r2SCAN gives PtFe3B2 in Fmm2 (at the lattice parameters of Fe3NiB2) a net moment of 1.18 μB/atom.
HSE12s gives EuGe2 in I4/mmm a net moment of 2.35 μB/atom.
LDA gives Mn3Si in Pm-3m a net moment of 1.23 μB/atom.
WC predicts that PtPdNi4 in F-43m (remark: doubtful) has a net moment of 0.50 μB/atom.
PBEsol gives FeNb2Ta2 in I4/mmm (remark: doubtful: it relaxed to a cell whose proportions differ from the given one's by over 8%) a net moment of 0.10 μB/atom.
r2SCAN predicts that Au2NiIr2 in R-3m has a net moment of 0.15 μB/atom.
HSE06 predicts that NiCo2FeN in P4/mmm (at the lattice parameters of FeCo2PdN) has a net moment of 1.46 μB/atom.
rVV10 predicts that ZrTiV2S8 in C2/m has a net moment of 0.17 μB/atom.
MN15-L predicts that MnCs2Cl4Br2 in I4/mmm has a net moment of 0.33 μB/atom.
HISS predicts that Ni4PdCo in P3m1 (remark: doubtful: the cell isn't fully relaxed) has a net moment of 1.03 μB/atom.
PBEsol+SOC predicts that MnAg2GeS4 in I-4 has a net moment of 0.00 μB/atom.
SCAN+rVV10 gives CuV2O6 in P-1 a net moment of 0.11 μB/atom.
HSE06 predicts that monoclinic wolframite-type WCuO4 (biaxially strained by +2% in the (010) plane) (remark: not the ground state) has a net moment of 0.17 μB/atom.
mTASK predicts that spinel Ni2GeO4 (biaxially strained by +2% in the (001) plane) has a net moment of 0.57 μB/atom.
DD-r2SCANH gives SnMnSr2O6 in I4/m (biaxially strained by -2.4% in the (001) plane) a net moment of 0.30 μB/atom.
LDA predicts that MnCu8 in I4/mmm (on the lattice of MnPt8) has a net moment of 0.47 μB/atom.